Computed values

We ran HSE06+D3(BJ) on a two-dimensional crystal of NbWS3Se [Pm] (1 layer) (remark: doubtful) and found that its vacuum work function is 5.77 eV.